We ran DFT-PBEsol on WTe2F (R-3m, #166) and found that its volume is 22 Å³ per atom.
We ran DFT (LDA) on CdPo (F-43m) and found that its longitudinal speed of sound in a polycrystal is 2.752 km/s, its transverse speed of sound in a polycrystal is 1.221 km/s and its elastic Debye temperature is 123.6 K.
When Ca3In2O5Se (P4/mmm) is calculated with DFT-HSE06, the calculated smallest direct gap is 2.216 eV.
When CdHgSeTe (Pmm2, #25) is calculated with DFT-r2SCAN (remark: doubtful: so small a gap may close between the k-points), the calculated band gap is 0.1 eV.